DFT results

With r2SCAN, we obtain for TiMnIrGe (110) in F-43m (outermost layer TiMnIrGe, subsurface TiMnIrGe, from the bulk band edges) an ionization energy of 4.22 eV. With r2SCAN+rVV10, we obtain for SnTeSe in C2/m a layer electron affinity of 5.36 eV, a layer thickness between outermost nuclei of 3.56 Å, a layer spacing in the crystal of 6.47 Å and a shortest contact between layers of 3.77 Å. Calculations on ZnFeIrO6 (0001) in P-31c (outermost layer half a plane of Zn, subsurface 3 O) with r2SCAN yield an empty surface states below conduction bottom of 0.12 eV and a tensile surface stress averaged over directions of -2.2 N/m. Calculations on the (100) surface of CoSbS in P213 (ending in SbS over Co) with r2SCAN yield an outer atoms move out from slab middle (S) of -0.17 Å and an outer atoms move out from slab middle (Sb) of 0.02 Å. Calculations on N on O's site in kermesite (Sb2OS2) in P-1 (site 2i at 0.07 0.91 0.07, in the growth that favours it most) with r2SCAN+rVV10 with HSE06 band edges yield a formation energy with Fermi level in mid gap of 2.49 eV. With r2SCAN+rVV10, we obtain for NaCl·H2O in Pmma a nearest neighbours (O–H) of 0.98 Å, a nearest neighbours (H–Cl) of 2.21 Å and a nearest neighbours (Na–O) of 2.34 Å. Calculations on the point defect Cr_i in galena (lead(II) sulfide) in Fm-3m (in the growth that favours it most) with r2SCAN+rVV10 with HSE06 band edges (remark: further charges may be stable) yield a formation energy with Fermi level at valence band top (charge +4) of 1.14 eV, a formation energy with Fermi level at valence band top (charge +3) of 0.93 eV, a formation energy with Fermi level at valence band top (charge +2) of 0.96 eV and a formation energy with Fermi level at valence band top (charge +1) of 1.28 eV. With r2SCAN with HSE06 band edges, we obtain for the point defect Sm_Sr in SrSi7P10 in P1 (in the growth that favours it most) a formation energy with Fermi level in mid gap of 0.85 eV.